## clean Ru(0001) vs. amorphous SiO2 with 4.1 OH/nm², initial uptake of (1-ethyl-1,4-cyclohexadiene)(ethylbenzene)ruthenium after the inhibitor butylphosphonic acid (100 Pa; a full layer wherever it stays), precursor at 10 Pa
transition-state theory on optB88-vdW//r2SCAN+rVV10 (no better than guessing on published processes) results
remark: r2SCAN+rVV10 missed its lab check on sticking probabilities; first steps on ideal surfaces, not a film's selectivity; one patch of a glass that a learned potential made; the reference surface relaxed to a lower form; the slab has a lower form; this approach missed its lab check on selectivity; uptake on Ru(0001) may be too low; uptake on SiO2 may be too low
log10[uptake rate on Ru(0001) / uptake rate on SiO2] at 150 °C: -44.6
log10[uptake rate on Ru(0001) / uptake rate on SiO2] at 250 °C: -36.9